Compound; Symmetry; Case; Theory; Remark; Result
gas-phase reaction TiCp2HCl → TiCp2 + HCl; -; -; r2SCAN-D4//PBE0-D3(BJ); not checked against measurements; reaction enthalpy ΔH_r at T = 298 K 216.6 kJ mol⁻¹
amorphous HfO2 surface bearing 6.7 OH groups per nm²; -; "H2O adsorbed on a full inhibitor layer of ethanethiol (bound by EtSH + OH* → C2H5S* + H2O; 3.3 per nm²), A = 1.19 nm² per cell"; ωB97M-V//r2SCAN+rVV10; "r2SCAN+rVV10 missed its lab check on layers' densities and losses; one patch of a glass that a learned potential made; the reference surface relaxed to a lower form"; energy change on adsorption of the intact molecule (negative if bound) -0.76 eV
adsorbed SiCl2N(CH3)2 on Si-terminated NiSi2(111); -; -; rev-vdW-DF2; -; "net atoms-in-molecules (AIM) charge of the adsorbate -0.08 e; work function change upon adsorption at one adsorbate per 1.15 nm² -0.15 eV; highest adsorbate normal-mode frequency (harmonic approximation) 3033 cm-1"
interstitial O in amorphous In-Ga oxide (In:Ga = 1:5); -; at a site where it rests at charge 0 as a peroxide ion, with O bonded to Ga at 1.95 Å, Ga at 1.98 Å, and O bonded to Ga at 1.92 Å, In at 2.58 Å; HISS; "a learned potential made the glass; not checked against measurements, and a related check on crystals missed; a single hole may be bound too weakly; one site in one model"; defect correlation energy U_eff -0.39 eV
neutral S atom interacting with a neutral Cs atom in vacuum; -; lowest-lying electronic state obtained; scalar-relativistic r2SCAN; -; "highest occupied molecular orbital (HOMO) energy at r = 0.6 Å -2.74 eV; highest occupied molecular orbital (HOMO) energy at r = 0.7 Å -4.07 eV; highest occupied molecular orbital (HOMO) energy at r = 0.8 Å -3.44 eV; highest occupied molecular orbital (HOMO) energy at r = 0.9 Å -3.42 eV; highest occupied molecular orbital (HOMO) energy at r = 1 Å -3.38 eV; highest occupied molecular orbital (HOMO) energy at r = 1.1 Å -2.26 eV"
gaseous Y(OH)2; -; name: dihydroxoyttrium; PBE0-D3(BJ)//ωB97X-D3(BJ); not checked against measurements; "IE_v 5.75 eV; adiabatic ionization potential 5.65 eV; vertical electron affinity (VEA) 0.62 eV; AEA 0.66 eV; vertical electron detachment energy of the anion 0.68 eV"
amorphous InGaZnO4; -; "O atom (bonded to 2 In, 1 Ga and 1 Zn; 2.58 Å from the defect) at an O vacancy (charge +2; the missing O was bonded to 1 In, 2 Ga and 1 Zn; nearest metals Ga at 2.3 Å, In at 2.4 Å, Ga at 2.5 Å, Ga at 2.8 Å and Zn at 2.9 Å)"; LAK on r2SCAN geometries; "such values missed their lab check; a learned potential made the glass"; ¹⁷O C_Q 4.95 MHz
aqueous-phase OH⁻-induced Zn–O cleavage of Zn(OH)(H2O)2–OZn(OH)(H2O)2 (a cluster representing an oxide of In, Ga, Zn or Sn, such as IGZO or ITO); -; 3 extra explicit H2O, [etchant] = 1 M, hydrolysis pathway; r2SCAN-D4/SMD//B3LYP-D4; "this method missed its lab check; the metal has fewer neighbors than in many solids, so may react far more easily than its film; the metal may hold too few waters; ωB97M-V's barriers on metals are below measured ones; forms with a further bridge, which can be much lower, were left out"; "activation free energy at 25 °C (largest rise from the reactants or any earlier minimum) 40.9 kJ mol⁻¹; log10 of the Eyring rate constant per bond (s⁻¹) at 25 °C and 1 M etchant 5.6"
an isolated pair of neutral As and Os atoms; -; lowest electronic state found, relative to the separate atoms; scalar-relativistic r2SCAN; not checked against measurements; "V(r = 0.35 Å) 8610.2 eV; V(r = 0.4 Å) 5875.2 eV; V(r = 0.45 Å) 4141.4 eV; V(r = 0.5 Å) 2970.6 eV; V(r = 0.6 Å) 1551.4 eV; V(r = 0.7 Å) 858.0 eV"
MoZn6; Fm-3m; -; RPBE//rev-vdW-DF2; only collinear orders in a small cell were searched; "total magnetic moment per formula unit 0.22 μB; maximum atomic magnetic moment μ_max 0.18 μB"
neutral Cs atom interacting with a neutral Bi atom in vacuum; -; lowest-lying electronic state obtained; scalar-relativistic r2SCAN; -; "energy gap between the two lowest electronic configurations found at 0.7 Å 0.25 eV; energy gap between the two lowest electronic configurations found at 0.8 Å 0.01 eV; energy gap between the two lowest electronic configurations found at 0.9 Å 0.31 eV; energy gap between the two lowest electronic configurations found at 1 Å 0.63 eV; energy gap between the two lowest electronic configurations found at 2.4 Å 0.73 eV; energy gap between the two lowest electronic configurations found at 2.6 Å 0.02 eV"
clean (100) surface of TiN; -; "reaction WF6 → WF5* + F* at a full inhibitor layer of acetylacetone (enol) (bound by Hacac → C5H7O2* + ½ H2; 3.4 per nm²), in-plane cell area 1.78 nm², pressure of the gas 10 Pa"; transition-state theory on optB88-vdW//r2SCAN+rVV10; "not checked against measurements; each molecule is taken to wait as the bound ion; its electronic state is in doubt; the adsorbed precursor is ionized, so this holds only at about one per cell; with estimated vibrations"; "Arrhenius parameter E_a for the rate constant from the adsorbed state at 400 °C 2.30 eV; lg(k/s⁻¹) for the reaction starting from the adsorbed state, 400 °C -6.4; log10 of the forward rate per site in s⁻¹ at 400 °C, ignoring the reverse reaction -9.5"
4H-SiC; P63mc; (O_{C} + V_{Si}) complex, hk configuration, C(h) and Si(k) sites, total magnetic moment 2 μ_B for q = 0 and 1 μ_B for q = -1; r2SCAN; such values missed their lab check; "ΔE_rel at q = 0, initial geometry q = -1 0.30 eV; Huang–Rhys S of the final charge state 0 after a vertical transition at the geometry of charge state -1 4.1; effective phonon energy ħΩ in charge state 0, along the 0/-1 configuration coordinate 62 meV; ΔE_rel at q = -1, initial geometry q = 0 0.29 eV; Huang–Rhys S of the final charge state -1 after a vertical transition at the geometry of charge state 0 3.8; effective phonon energy ħΩ in charge state -1, along the 0/-1 configuration coordinate 65 meV"
gaseous Mo(PF3)5⁻; -; doublet, anion of: pentakis(trifluorophosphine)molybdenum; ωB97X-D3(BJ); -; "stockholder (Hirshfeld) charge on Mo -0.15 e; least positive Hirshfeld charge on one trifluorophosphine ligand -0.23 e; most positive Hirshfeld charge on one trifluorophosphine ligand -0.16 e; Hirshfeld atomic spin population of molybdenum 0.45; lowest Hirshfeld spin population on one trifluorophosphine ligand 0.01; highest Hirshfeld spin population on one trifluorophosphine ligand 0.14"
ordinary-density a-SiO2 constructed with a bond-switching algorithm; -; one CH4 molecule, TS geometry at one supercell's bottleneck, ringed by 7 Si and 7 O atoms and centred 2.29 Å from the nearest atom of the empty host, with a closest H–O contact of 2.18 Å; r2SCAN+rVV10; the glass is a bond-switching model; "harmonic wavenumber ν̃ of the 7th highest guest mode in a rigid glass matrix 1350 cm-1; harmonic wavenumber ν̃ of the 8th highest guest mode in a rigid glass matrix 1340 cm-1; harmonic wavenumber ν̃ of the 9th highest guest mode in a rigid glass matrix 1320 cm-1; harmonic wavenumber ν̃ of the 10th highest guest mode in a rigid glass matrix 500 cm-1; harmonic wavenumber ν̃ of the 11th highest guest mode in a rigid glass matrix 390 cm-1; harmonic wavenumber ν̃ of the 12th highest guest mode in a rigid glass matrix 360 cm-1"
clean Si(001) 2×1; -; reaction SiH3CH3(g) → SiH2CH3* + H* (dissociative adsorption) at neighbouring atoms of two dimers in one row (bare Si and bare Si), A = 2.36 nm² per surface cell; rev-vdW-DF2//r2SCAN+rVV10; "not checked against measurements; a state with two lone dangling bonds may have a lower, spin-polarized form"; reaction energy from separated reactants to product -1.79 eV
α-AlF3(11-20); -; reaction AlH2* + F* + SiH4(g) → AlH3* + SiH3F(g) at a top Al atom (originally bonded to 5 F), surface area of 1.39 nm² per cell; RPBE//r2SCAN+rVV10; "not checked against measurements; a state may be metastable"; ligand uptake energy (negative = exothermic) 0.88 eV
Ru(c-C(CH2CH2)CHCHCHCHCH)(CH2CHCHCH2)* → Ru(CH2CHCHCH2)* + c-C(CH2CH2)CHCHCHCHCH* on Ru(10-15); -; -; rev-vdW-DF2; "this method missed its lab check; a bond is so stretched that an adsorbate may be little more than its pieces; the barrier may be too low, as DFT didn't follow the whole path"; intrinsic activation energy of the surface step, from the adsorbed reactant 0.23 eV
HN(CH3)2(ads) → N(CH3)2(ads) + H(ads) on Si-terminated TaSi2(10-12); -; -; r2SCAN+rVV10//rev-vdW-DF2; the same calculation in rev-vdW-DF2 missed its lab check; "intrinsic activation energy of the surface step, from the adsorbed reactant 1.00 eV; transition-state level on the energy profile, with the gas-phase reactant as zero -0.30 eV"
Br in place of one Si atom in the top plane of the Si-terminated hexagonal MoSi2(10-11) surface; -; bromine relaxes away from the ideal site; RPBE on rescaled rev-vdW-DF2 geometries; the same calculation in rev-vdW-DF2 missed its lab check on pure metals; "E_sub (Br from HBr(g) − ½H2(g), Si to Si(s)) -0.12 eV; energy change on moving the impurity to this site from an equivalent site 4.5 Å below the surface -4.98 eV"
a free-standing (100) film of 6 cation layers cut from θ (C2/m) Al2O3; -; indexed on a 11.8 × 2.9 × 5.6 Å cell, 2×1 cell, with 1 × (O replaced by 2 F) on each face per 33 Å² cell; r2SCAN+rVV10; not checked against measurements; "CN_eff (cation layer 1 from the surface, two-face average) 4.2; CN_eff (cation layer 2 from the surface, two-face average) 4.9; CN_eff (cation layer 3 from the surface, two-face average) 4.9"
gas-phase dissociative ionization e⁻ + Rh(Me-amd)(cod) → Rh(cod) + Me-amd⁺ (rearranged) + 2 e⁻; -; Me-amd: N,N'-dimethylacetamidinato, cod: 1,5-cyclooctadiene; ωB97M-V//ωB97X-D3(BJ); not checked against measurements; thermochemical threshold E_th(0 K) 11.99 eV
Ge-doped wurtzite Al0.75Sc0.25N with Ge on 6.25% of cation sites and charge-compensating vacancies on 2.08% of cation sites; -; stress-free, Al32Sc12Ge3N48 SQS supercell, one configuration; r2SCAN+rVV10; -; "mean Bader net atomic charge on aluminum 2.50 e; mean Bader net atomic charge on scandium 1.89 e; mean Bader net atomic charge on germanium 2.05 e; mean Bader net atomic charge on nitrogen -2.26 e"
protolytic elimination of H2 from SiH3N(CH3)2 + HCl to form SiH2ClN(CH3)2 in the gas phase; -; -; transition-state theory with Eckart tunneling on CCSD(T)//ωB97X-D3(BJ); the same calculation in ωB97M-V missed its lab check on rates; "log10(k_∞/cm³ molecule⁻¹ s⁻¹) at 100 °C -30.8; log10(k_∞/cm³ molecule⁻¹ s⁻¹) at 200 °C -27.2; log10(k_∞/cm³ molecule⁻¹ s⁻¹) at 300 °C -24.7; log10(k_∞/cm³ molecule⁻¹ s⁻¹) at 400 °C -23.0"